Calculated properties

trigonal V2Pt2Se5Te3 (P3m1), lattice parameters set to Ta2Pt2Se5Te3 values by r²SCAN+rVV10 (remark: doubtful: the average over energy may be far from the value at the Fermi level itself, and can even change the other way) → density of states within about 0.4 eV of the Fermi level 0.431 states/eV per atom
monoclinic Cu3AsS4 (Pm) by DFT-PBEsol → density of states within about 0.4 eV of the Fermi level 0.478 states/eV per atom, energy relative to the Pmn21 order 73.24 meV/atom
FeCoPd4Ni10 (C2/m) by DFT-HSE06 → density of states within about 0.4 eV of the Fermi level 0.330 states/eV per atom, spin polarisation near the Fermi level -37.65 %, largest spin moment on one atom 3.376 μB
CoIn2 (Fddd), +0.75% uniaxial strain along [001] by DFT-PBEsol → density of states within about 0.4 eV of the Fermi level 0.952 states/eV per atom, energy relative to the unstrained cell 0.496 meV/atom, uniaxial stress, positive in tension 1.188 GPa
rhombohedral MgCd2Sn2Se5 (R3m), R3m ordered phase, 20% dissimilar pairs by optPBE-vdW → density of states within about 0.4 eV of the Fermi level 0.073 states/eV per atom
monoclinic La4Li4SiGe3 (C2), lattice parameters set to La4Zn4SiGe3 values by DFT-r2SCAN → density of states within about 0.4 eV of the Fermi level 0.799 states/eV per atom
Cd2SnS3 (C2/m), Immm order by r²SCAN+SOC → density of states within about 0.4 eV of the Fermi level 0.095 states/eV per atom
tetragonal Ta2Ir5RuGe4 (I4/mmm), (001)-plane biaxial strain: +1.6% by r²SCAN+SOC → density of states within about 0.4 eV of the Fermi level 0.517 states/eV per atom
tetragonal Re3Pt12Co (P4/mmm) by r²SCAN+rVV10 → density of states within about 0.4 eV of the Fermi level 0.955 states/eV per atom, spin polarisation near the Fermi level -1.70 %, largest spin moment on one atom 2.106 μB
trigonal PdRu6Sn4 (P3m1), at a pressure of 3 GPa by vdW-DF2 → density of states within about 0.4 eV of the Fermi level 1.066 states/eV per atom, spin polarisation near the Fermi level -12.14 %, largest spin moment on one atom 1.068 μB
tetragonal Co6LiZnGa4 (I4/mmm), (100)-plane biaxial strain: +1% by DFT-r2SCAN → density of states within about 0.4 eV of the Fermi level 0.660 states/eV per atom, energy relative to the unstrained cell 2.480 meV/atom, mean in-plane stress, positive in tension 3.388 GPa
trigonal NbMo3Se7Te (P3m1), +2% (0001) biaxial strain, out-of-plane dimension fixed by DFT (LDA) (remark: doubtful: the average over energy may be far from the value at the Fermi level itself, and can even change the other way) → density of states within about 0.4 eV of the Fermi level 0.254 states/eV per atom
tetragonal Ti2CrIr2CuGa2 (P-4m2), P-4m2 ordered phase, 100% dissimilar pairs by BEEF-vdW → density of states within about 0.4 eV of the Fermi level 0.505 states/eV per atom, spin polarisation near the Fermi level -32.60 %, largest spin moment on one atom 1.748 μB
Sc4CSeS2 (P-1), +2.4% biaxial strain in the (001) plane by DFT-r2SCAN → density of states within about 0.4 eV of the Fermi level 0.341 states/eV per atom, energy relative to the unstrained cell 13.05 meV/atom, mean in-plane stress, positive in tension 4.873 GPa
monoclinic CoPd2PtGe8 (C2) by DFT-PBEsol → density of states within about 0.4 eV of the Fermi level 0.335 states/eV per atom
monoclinic Au8Ag3 (C2/m), (001)-plane biaxial strain: +3% by DFT-r2SCAN (remark: doubtful: the k-mesh, or the interpolation on it, may be too coarse) → density of states within about 0.4 eV of the Fermi level 0.251 states/eV per atom
trigonal V5S4Se6 (P3m1), under uniaxial strain of -1.2% in the [1-100] direction by DFT (LDA) → density of states within about 0.4 eV of the Fermi level 0.659 states/eV per atom
trigonal RhSn4 (P3121) by DFT-PBEsol → density of states within about 0.4 eV of the Fermi level 0.334 states/eV per atom
V10NbW (C2/m), Immm order by r²SCAN+SOC → density of states within about 0.4 eV of the Fermi level 1.451 states/eV per atom
orthorhombic Ti5Cu6Al (Immm) by HSE12 → density of states within about 0.4 eV of the Fermi level 0.387 states/eV per atom, spin polarisation near the Fermi level -11.36 %, largest spin moment on one atom 1.160 μB
orthorhombic Sr4In2Zn6Sn3Ge5 (Fmm2), (001)-plane biaxial strain: -1.5% by DFT-r2SCAN (remark: doubtful) → density of states within about 0.4 eV of the Fermi level 0.165 states/eV per atom
hexagonal Ta12AlSi5C6 (P-62m) by WC → density of states within about 0.4 eV of the Fermi level 0.359 states/eV per atom
trigonal Ge8SiC7 (P3m1), (0001)-plane biaxial strain: +1.6% by rVV10 → density of states within about 0.4 eV of the Fermi level 0.239 states/eV per atom
tetragonal TiFeN (P4/nmm), parallel spins by DFT-PBEsol → density of states within about 0.4 eV of the Fermi level 0.657 states/eV per atom, spin polarisation near the Fermi level 4.60 %, largest spin moment on one atom 2.028 μB
tetragonal CaCoRuSiGe (P4mm) by DFT-r2SCAN → density of states within about 0.4 eV of the Fermi level 0.598 states/eV per atom
tetragonal Zr8Ru3Pd (P4/mmm), lattice parameters set to Ti8Ru3Pd values by DFT-HSE06 → density of states within about 0.4 eV of the Fermi level 0.510 states/eV per atom
Nb6V7 (R-3m) by DFT-HSE06 → density of states within about 0.4 eV of the Fermi level 0.739 states/eV per atom
MnPd11 (Immm), spins ferromagnetic by mBEEF → density of states within about 0.4 eV of the Fermi level 1.045 states/eV per atom, spin polarisation near the Fermi level -22.40 %, largest spin moment on one atom 4.194 μB
tetragonal PdGa5 (I4/mcm), sheared by +4.5% between the [110] and [001] axes by vdW-DF-cx → density of states within about 0.4 eV of the Fermi level 0.270 states/eV per atom
triclinic Zr10CrW (P-1), (001)-plane biaxial strain: -0.8% by HISS → density of states within about 0.4 eV of the Fermi level 0.913 states/eV per atom
delta-MoN (P63mc), at 20 GPa by LDA (VWN) → density of states within about 0.4 eV of the Fermi level 0.386 states/eV per atom
tetragonal YMn2C2 (I4/mmm), ferromagnetic (100) sheets with alternating magnetization by DFT-PBEsol → density of states within about 0.4 eV of the Fermi level 0.872 states/eV per atom, largest spin moment on one atom 0.000 μB, energy relative to the ferromagnetic start 12.27 meV per Mn atom